[r²SCAN] Sc2Mg2Rh (space group No. 139): avg. Bader vol. (Sc) = 13.3 Å³, avg. Bader vol. (Mg) = 23.8 Å³, avg. Bader vol. (Rh) = 28.5 Å³
[r²SCAN+rVV10] Cs2NbI5Br (space group No. 107): ⟨μ_spin(Nb)⟩ including induced moments = 1 μ_B
[r²SCAN] YCu4As2 (space group No. 136): imaginary part of the interband dielectric function at 3 eV = 14, imaginary part of the interband dielectric function at 5 eV = 8.0
[r²SCAN] LaScAl (space group No. 129): site-resolved magnetic moment (La) = 0.08 μ_B, site-resolved magnetic moment (Sc) = 0.41 μ_B